DFT results

formula, space group, system, functional, remark, calculated band gap [eV], measured
ordered Cd0.5Zn0.5SiP2, "I-4, tetragonal", -, DD-RSH-CAM, -, 2.2, -
Hf2Mo, "Cmcm, orthorhombic", +2% [010] uniaxial strain, LAK, -, 0.0, -
In3BAl2Sb6, "Pmm2, orthorhombic", -, HSE06, -, 0.4, -
Ca3GaO, "Pm-3m, cubic", (001) in-plane biaxial strain of +0.8%, HSEsol, -, 0.0, -
ordered Cd0.4Zn0.6S0.8Se0.2, "I-4m2, tetragonal", -, PBE0+SOC, -, 2.9, -
Cu6Zn2N, "Fm-3m, cubic", -, HSE06, -, 0.0, -
ordered Zn0.2Cd0.8S0.2Se0.8, "Imm2, orthorhombic", -, HSE06, -, 1.7, -
MgY2ScAs, "P4/mmm, tetragonal", -, WC, -, 0.0, -
Ni3In2Au, P6/mmm, -, HISS, -, 0.0, -
half-Heusler TiCoAs, -, at 12 GPa, r2SCAN, -, 1.5, -
RuPd2NiGe2, "P-4m2, tetragonal", +1.5% [001] uniaxial strain, HISS, -, 0.0, -
GaAlS2Se, Cm, +2.4% uniaxial strain along [010], HSE06, -, 2.9, -
Rb2TaSI5, "I4mm, tetragonal", -, RS-DDH, -, 2.5, -
BaNi3, "R-3m, rhombohedral", +1% [0001] uniaxial strain, PBEsol, -, 0.0, -
GaAl2Sb3, P3m1, at 2 GPa, HSE06, -, 1.4, -
W3Te4, "P63/m, hexagonal", -3% [1-100] uniaxial strain, r2SCAN, -, 0.0, -
MgSnO3, "P21/m, monoclinic", (001) in-plane biaxial strain of -3%, HSE06+D3(BJ), -, 3.2, "MgSnO3 (phase not stated): optical gap = 3.38 eV (film, direct allowed, spray-deposited from 1:1 Mg:Sn solution, annealed at 500 C, Tauc plot)"
Al5N4, R-3m, -, HSE06+D3(BJ), -, 0.0, -
RbK2ScCl6, "R-3, rhombohedral", +1% [11-20] uniaxial strain, HSE06, -, 5.8, -
Bi2SeTe2, "C2/m, monoclinic", -, PBEsol0, -, 1.2, "Bi2SeTe2 (R-3m): band gap = 0.29 eV (maximum of Bi2Te3-Bi2Se3 alloy series, near this composition)"
SnGe2Si5, P-42m, +2% uniaxial strain along [001], r2SCAN0, -, 1.4, -
Ba2MnTeO6, "Fm-3m, cubic", -, r2SCAN, not the ground state, 0.7, -
HfSnO4, "Cmmm, orthorhombic", (100) in-plane biaxial strain of -0.75%, HSE06, -, 4.2, -
MgLa2, "Cmcm, orthorhombic", (001) in-plane biaxial strain of +1%, HSE06, -, 0.0, -